Computed values

Formula  Space group  System  Method  Result
MoWTe₄  C2/m  -  rev-vdW-DF2  volume 25.4 Å^3/atom
SnGeSi4  Cm  +0.8% uniaxial strain along [100]  DFT-r2SCAN  volume 24.6 Å^3/atom
La3Ni2  R-3  -  BLYP  theoretical energy gap 0.00 eV
YVCoAg  Amm2  -  DFT-r2SCAN  theoretical energy gap 0.00 eV